Simulation summary

high quartz (SiO2), +3% biaxial strain parallel to (10-10), zero out-of-plane strain by GGA-PBEsol => mean electron mass 0.51 electron masses [experimental value: SiO2 (amorphous): electron mass = 0.5 m_e (film, tunnelling effective mass, thermally grown thin oxide, Fowler-Nordheim tunnelling)]
ordered In0.25Ga0.75P (Cm, no. 8), +2.4% biaxial strain parallel to (100) by GGA-PBE => mean electron mass 0.07 electron masses
ordered Ga0.25Al0.75As0.25Sb0.75 (Cm, no. 8), +1% biaxial strain parallel to (100) by DFT-LDA => mean electron mass 0.05 electron masses
ordered Cd0.25Mg0.75O (P-4m2, no. 115) by GGA-PBEsol => mean electron mass 0.30 electron masses
Ba2PSbO6 (Fm-3m, no. 225) by r²SCAN => mean electron mass 0.39 electron masses
InScZnO4 (R3m, no. 160), -0.8% biaxial strain parallel to (11-20) by GGA-PBEsol => mean electron mass 0.26 electron masses
Cs3LuI3Br3 (R3m, no. 160), P = 1 GPa by GGA-PBE => mean electron mass 0.54 electron masses
KGe3P3 (Pmc2_1, no. 26) by GGA-PBE => mean electron mass 0.49 electron masses